Calculated properties

Q: What does DFT-r2SCAN give for monoclinic Fe2Bi3SbF16 (Cm, monoclinic)?
A: The electron effective mass is 1.96 electron masses.

Task: estimate the DFT-r2SCAN result for monoclinic Ba4CaMg3Ge4 (Pm, monoclinic).
Answer: electron effective mass 0.41 electron masses

Task: estimate the DFT-PBEsol result for rhombohedral SbAsP6 (R3, rhombohedral) (remark: doubtful).
Answer: electron effective mass 0.25 electron masses

Task: estimate the DFT-r2SCAN result for Cs2CaCd2S4 (C2/m).
Answer: electron effective mass 0.31 electron masses

Q: What does r²SCAN+rVV10 give for monoclinic PtSiS3 (C2/m, monoclinic)?
A: The electron effective mass is 0.56 electron masses.

Q: What does rVV10 give for orthorhombic Mg2ZnSn5O8 (Pmm2, orthorhombic) (remark: doubtful)?
A: The electron effective mass is 0.57 electron masses.

Task: estimate the r²SCAN+D4 result for CaMg5P4 (P-3m1).
Answer: electron effective mass 0.44 electron masses

Q: What does PBEsol+D3 give for Zn4Sb3PI4 (Cm)?
A: The electron effective mass is 0.16 electron masses.

Task: estimate the DFT-PBEsol result for monoclinic Pb3Hg3SeS5 (Cm, monoclinic).
Answer: electron effective mass 0.37 electron masses

Task: estimate the DFT-r2SCAN result for orthorhombic Ag2TlAsS4 (I222, orthorhombic).
Answer: electron effective mass 1.09 electron masses

Task: estimate the DFT-PBEsol result for orthorhombic NaLi2Nb3Rh3In3 (Imm2, orthorhombic) (remark: doubtful).
Answer: electron effective mass 0.25 electron masses

Q: What does WC give for orthorhombic Ca2Zn2SO3 (Pmm2, orthorhombic)?
A: The electron effective mass is 0.29 electron masses.

Q: What does r²SCAN+D3(BJ) give for trigonal CdI2 (P-3m1, trigonal)?
A: The electron effective mass is 0.62 electron masses.

Q: What does TASK give for a 2D form of monoclinic BiSBr (P21/m, monoclinic) (5 ML)?
A: The electron effective mass is 0.35 electron masses.

Q: What does HISS give for Cd2Zn3STe4 (R3m)?
A: The electron effective mass is 0.17 electron masses.

Q: What does rev-vdW-DF2 give for a 2D form of monoclinic Sn2PtS6 (C2/m, monoclinic) (2 ML)?
A: The electron effective mass is 0.44 electron masses.

Task: estimate the DFT-r2SCAN result for K4BiSb3S4Se4 (Cm).
Answer: electron effective mass 0.23 electron masses

Task: estimate the DFT-r2SCAN result for RbPtO6I (P312) (remark: doubtful).
Answer: electron effective mass 1.92 electron masses

Task: estimate the DFT-HSE06 result for orthorhombic Sn2SiN4 (Imma, orthorhombic).
Answer: electron effective mass 0.20 electron masses

Q: What does MS-B86bl give for orthorhombic Ga2Al3As3Sb2 (Imm2, orthorhombic)?
A: The electron effective mass is 0.11 electron masses.

Q: What does LAK give for KLiAgVO4 (I-4)?
A: The electron effective mass is 1.54 electron masses.

Task: estimate the r²SCAN+D3(BJ) result for Mo2SSe2Te (C2/m).
Answer: electron effective mass 0.75 electron masses

Task: estimate the r²SCAN+rVV10 result for a 2D form of monoclinic CoI3 (C2/m, monoclinic) (1L) (remark: doubtful).
Answer: electron effective mass 7.11 electron masses

Q: What does DFT-PBEsol give for Cs4KCuBi2 (R-3m) (remark: doubtful: the gap is so narrow that the bands may be inverted)?
A: The electron effective mass is 0.16 electron masses.